First-principles data

Pb$_4$InTe$_5$ [I4/mmm], (110) surface plane, film 9.6 angstroms in thickness / DFT (PBE) (remark: doubtful: it includes the strain energy of another functional's geometry) / surface energy: 0.2 J/m2
ZnHgSe$_2$ [P3m1], (11$\bar{2}$0) surface plane, film 8.3 angstroms in thickness / revPBE (remark: doubtful: it includes the strain energy of another functional's geometry) / surface energy: 0.1 J/m2
GaInSc$_2$N$_4$ [P4/mmm], (110) surface plane, film 4.5 angstroms in thickness / DFT (PBEsol) / mean distance to the nearest neighbour: 2.124 Å / distance between the film's outermost nuclei: 2.338 Å / shortest distance between two atoms: 2.029 Å
RbAsF6 [R-3], neutral F vacancy, 24-atom cell, from the pure elements / DFT (r2SCAN) / defect formation energy: 4.3 eV
Si$_2$CGe [P3m1], point defect V$_\text{Si}^{×}$ (site 2 of 4), 32 atoms/cell / GFN1-xTB (tight binding) / density of states within about 0.4 eV of the Fermi level: 0.185 states/eV per atom
SnSi$_3$Ge$_4$ [P3m1], point defect V$_\text{Ge}^{×}$ (next to 1 Ge and 3 Sn), 32-atom supercell, referenced to the pure elements / DFT (LDA) / defect formation energy: 1.1 eV
CdMg4SeTe4 [R-3m] / DFT (r2SCAN) / density of states within about 0.4 eV of the Fermi level: 0.049 states/eV per atom
Pb2Si [Imm2], (010) surface, 20.8 Å film / PET-OMAD-S (machine-learned potential) (remark: doubtful: the cells may differ in a second way, such as a distortion that only some of them made, so their differences needn't come from the stated change) / surface energy: -0.1 J/m2